DFT results

initially bare monoclinic ZrO2(-111), after adsorbing 6.8 HCl per nm² (1.33 nm² cell) was studied in r2SCAN+rVV10 (remark: a rebuilt layer, which a real surface needn't reach), where its shift of the vacuum level from the unmodified surface, relative to the potential deep in the slab equals 1.62 eV. initially bare AlN(10-10), after adsorbing 9.7 HBr per nm² (0.93 nm² cell) was studied in HSE06//r2SCAN+rVV10 (remark: a rebuilt layer, which a real surface needn't reach), where its shift of the vacuum level from the unmodified surface, relative to the potential deep in the slab equals 2.92 eV. Within rev-vdW-DF2//r2SCAN+rVV10, (0001)-oriented α-quartz SiO₂ with 2 Cl in place of each of 3.5 O atoms per nm² of its originally bare, siloxane-bridged surface (1.44 nm² surface cell) (remark: a rebuilt layer, which a real surface needn't reach) is found to have a shift of the vacuum level from the unmodified surface, relative to the potential deep in the slab of 0.21 eV. Si(110) terminated with 1 ML H (one per top Si atom) and carrying an extra 3.2 H/nm² (1.25 nm² surface cell) was studied in RPBE//r2SCAN+rVV10 (remark: a rebuilt layer, which a real surface needn't reach; r2SCAN+rVV10 missed its lab check on level shifts), where its shift of the vacuum level from the unmodified surface, relative to the potential deep in the slab equals 0.05 eV.